Computed values

Fe4C [I4/mmm] by r²SCAN -> magnetisation μ0M in r2SCAN 2.29 T